Calculated properties

rhombohedral InNa3Cl6 (R3) | HSE06 | calculated largest gap near EF 5.126 eV | calculated highest occupied to lowest unoccupied eigenvalue gap 5.126 eV
orthorhombic Ni6Au4PdMn (Pmm2) | BEEF-vdW | calculated bandgap 0.0 eV
ZnPbTe2, Va_Te[0] (next to 3 Pb) in a sheet, 36-atom simulation cell | r²SCAN (remark: doubtful) | electron affinity χ 4.6 eV
triclinic HgHI (P1) | r2SCAN+D3(BJ) | calculated bandgap 2.1 eV
tetragonal Au2Pd5V (I4/mmm), H_i[0], 32-atom supercell, elemental reference states | r2SCAN+D3(BJ) (remark: doubtful: it includes the strain energy of another functional's geometry) | formation enthalpy -0.4 eV
SrMg2Ti2O7 (Cm) | optPBE-vdW (remark: doubtful) | electron effective mass m* 1.23 m0
orthorhombic PtMo2Ti3 (Cmmm) | HSE06 (remark: doubtful: it includes the strain energy of another functional's geometry) | formation enthalpy -0.5 eV per atom
orthorhombic Sn2CuAu2Ni (Immm) | GGA-PBEsol | average volume per atom 17 Å³/atom
ZrNbCN (P3m1) | PET-OMat-S (machine-learned potential) | formation enthalpy -1.1 eV per atom
rhombohedral LuCsTe2 (R-3m), (11-20) face, slab thickness = 6.6 Å | r²SCAN | electron affinity χ 2.6 eV
Pt2CuAl2 (P4/mbm), neutral Al vacancy, 30-atom cell | vdW-DF-cx | near-Fermi-level density of states (DOS, window half-width ≈ 0.4 eV) 0.263 states/eV per atom
L10 IrV, Ni_Ir, 1 out of 16 | optB86b-vdW | near-Fermi-level density of states (DOS, window half-width ≈ 0.4 eV) 1.058 states/eV per atom
tetragonal Ir2Zr2La (I4/mmm), (100) face, slab thickness = 9.0 Å | GGA-PBEsol | work function 3.6 eV
monoclinic Y6Ge2BiTe3 (C2/m), Va_Y[0] (next to 3 Ge and 3 Te), 36-atom supercell, elemental reference states | HSE06 (remark: doubtful: it includes the strain energy of another functional's geometry) | formation enthalpy 4.2 eV
MoSi2-type AlAu2, (100) face, slab thickness = 11.7 Å | r2SCAN+SOC | near-Fermi-level density of states (DOS, window half-width ≈ 0.2 eV) 0.241 states/eV per atom
Y2ScGa9 (P4/mmm) | HISS | near-Fermi-level density of states (DOS, window half-width ≈ 0.4 eV) 0.309 states/eV per atom